{"compound": "H diffusion along the Σ5(310)[001] STGB in fcc Au", "method": "r²SCAN", "remark": "this method missed its lab check", "E_seg relative to the most stable bulk Au site (negative = bound) [eV]": -0.38}